compound & space group & functional & shortest nearest-neighbor distance [angstrom] \\
\hline
Sn2PbSi & P21/m & r²SCAN & 2.602 \\